First-principles data

Task: estimate the r2SCAN result for Ti2Pd2In (space group P4/mbm).
Answer: mass density 8.30 g/cm^3, E_hull (compound itself excluded from the hull) 7 meV/atom, cohesive energy 4.53 eV per atom and DOS at E_F 0.75 per eV per atom

Q: What does r2SCAN give for Ba₄Be₄Si₁₉ (space group I4̄3m, cubic)?
A: The mass density is 3.55 g/cm^3, the E_hull (compound itself excluded from the hull) is 27 meV/atom and the cohesive energy is 4.34 eV per atom.